Simulation summary

* hydroxylated α-cristobalite SiO2(101) (single silanols, 4.9 OH/nm²), Al atom (bonded to Cl, and to O of the surface) of intact adsorbed AlCl, at a coverage of 0.61/nm²: HSE06 ΔSCF on r²SCAN+rVV10 geometries (remark: not checked against measurements; at best metastable, as a reacted form is lower) core-level Al 2p3/2 binding-energy shift (relative to Al bonded to Cl in gaseous aluminium monochloride) -1.93 eV
* OH-terminated amorphous Al2O3 (7.2 OH nm⁻²), surface Al atom (bonded to 4 O; 3.0 Å below the adsorbate-free surface's top heavy atom) beside reacted W(NtBu)2(NMe2)2 (turned into C12H31N4W (with H from the slab, on O)), at a coverage of 0.45/nm²: r²SCAN ΔSCF on r²SCAN+rVV10 geometries (remark: its lab check passed, but had no case like this; one small patch, and a learned potential made the glass; the surface is metastable, as it has a lower form; other products may be lower) Al 2p3/2 binding energy shift relative to the substrate peak 0.14 eV, initial-state term of ΔEB(Al 2p3/2) relative to the substrate line 0.03 eV, final-state contribution to the Al 2p3/2 core-level shift relative to the substrate peak 0.11 eV
* pristine RuAl(110), surface Al atom (bonded to 6 Ru and 3 Al, and to 2 C of the adsorbate; 0.3 Å below the adsorbate-free surface's top heavy atom) beside reacted thiophene (rearranged), at a coverage of 1.00/nm²: r²SCAN ΔSCF on r²SCAN+rVV10 geometries (remark: its lab check passed, but had no case like this; other products may be lower) Al 2p3/2 binding energy shift relative to the substrate peak 0.37 eV, initial-state term of ΔEB(Al 2p3/2) relative to the substrate line 0.33 eV, final-state contribution to the Al 2p3/2 core-level shift relative to the substrate peak 0.04 eV
* bare NiAl(110), surface Al atom (bonded to 6 Ni and 4 Al, and to O of the adsorbate; 0.1 Å above the adsorbate-free surface's top heavy atom; one of 2 alike) beside intact adsorbed SO2, coverage 1.08 per nm²: RPBE ΔSCF on r²SCAN+rVV10 geometries (remark: its lab check passed, but had no case like this) Al 2p3/2 binding energy shift relative to the substrate peak 0.37 eV
* pristine AlN(10-10), surface Al atom (bonded to 3 N, and to C of the adsorbate; level with the adsorbate-free surface's top heavy atom; one of 2 alike) beside intact adsorbed RuCp2, at a coverage of 1.08/nm²: HSE06 ΔSCF on r²SCAN+rVV10 geometries (remark: its lab check passed, but had no case like this; partly dissociated, with a bond stretched by over 18%) Al 2p3/2 binding energy shift relative to the substrate peak 0.44 eV